Calculated properties

Formula, Symmetry, System, Theory, Remark, Result
Nb2WCN2, Pm, -, WC, -, density of states N(E) averaged over approximately EF ± 0.2 eV 0.192 states/eV per atom
Ga2Al2N3As, #156, -1% uniaxial strain parallel to [11-20], PBE+D4, -, density of states N(E) averaged over approximately EF ± 0.2 eV 0.192 states/eV per atom; strain-induced change in total energy 0.674 meV atom⁻¹; tension-positive uniaxial stress -1.518 GPa
HfFeCoNi, #25, -, WC, -, density of states N(E) averaged over approximately EF ± 0.2 eV 0.936 states/eV per atom; mean Fermi speed 2.264 10⁵ m/s; spin polarisation of the electronic states near the Fermi level -65.32 %; largest local spin magnetic moment μ_spin 2.530 μ_B
MnNi2Zn, #47, sheared by +3% between the [010] and [100] axes, PBE+rVV10L, -, density of states N(E) averaged over approximately EF ± 0.2 eV 0.439 states/eV per atom; mean Fermi speed 4.507 10⁵ m/s; spin polarisation of the electronic states near the Fermi level 3.24 %; largest local spin magnetic moment μ_spin 3.374 μ_B; strain-induced change in total energy 4.029 meV atom⁻¹; shear stress 3.599 GPa
Pb5GeSi2, #8, at the lattice parameters of Sn5GeSi2, LDA, -, density of states N(E) averaged over approximately EF ± 0.2 eV 0.147 states/eV per atom
SrPd2As2, #139, at p = 2 GPa, WC, -, density of states N(E) averaged over approximately EF ± 0.2 eV 0.360 states/eV per atom
VPt2S6, C2/m, -, r2SCAN+rVV10, -, density of states N(E) averaged over approximately EF ± 0.2 eV 0.399 states/eV per atom; spin polarisation of the electronic states near the Fermi level 63.61 %; largest local spin magnetic moment μ_spin 1.408 μ_B
Ca3Hf3Cd2C2, #115, "biaxial ε∥ = +3%, (001) plane", r²SCAN, "doubtful: the average over energy may be far from the value at the Fermi level itself, and can even change the other way", density of states N(E) averaged over approximately EF ± 0.2 eV 0.729 states/eV per atom
TaRuCuCo, #47, at p = 7.5 GPa, vdW-DF-cx, -, density of states N(E) averaged over approximately EF ± 0.2 eV 0.937 states/eV per atom; mean Fermi speed 2.366 10⁵ m/s; spin polarisation of the electronic states near the Fermi level -21.83 %; largest local spin magnetic moment μ_spin 0.213 μ_B
KSbCuO3, #44, -, r²SCAN, -, density of states N(E) averaged over approximately EF ± 0.2 eV 0.195 states/eV per atom
Ti6BSi2, P-62m, +1% biaxial strain in the (0001) plane, PBE, -, density of states N(E) averaged over approximately EF ± 0.2 eV 0.649 states/eV per atom; strain-induced change in total energy 2.505 meV atom⁻¹; half-trace of the in-plane stress tensor (compression negative) 2.805 GPa
MoReS4, -, freestanding sheet, PBEsol, -, density of states N(E) averaged over approximately EF ± 0.2 eV 0.498 states/eV per atom
NbWS4, #187, "biaxial ε∥ = +1.5%, (0001) plane", GFN1-xTB (tight binding), -, density of states N(E) averaged over approximately EF ± 0.2 eV 0.772 states/eV per atom; strain-induced change in total energy 4.652 meV atom⁻¹; half-trace of the in-plane stress tensor (compression negative) 2.697 GPa
GaBSb2, #156, -, PBE, -, density of states N(E) averaged over approximately EF ± 0.2 eV 0.095 states/eV per atom
Zr2NTe, P4/mmm, -, optB86b-vdW, -, density of states N(E) averaged over approximately EF ± 0.2 eV 0.751 states/eV per atom; mean Fermi speed 5.779 10⁵ m/s
InBSb2, P3m1, -, PBEsol, -, density of states N(E) averaged over approximately EF ± 0.2 eV 0.260 states/eV per atom; mean Fermi speed 4.889 10⁵ m/s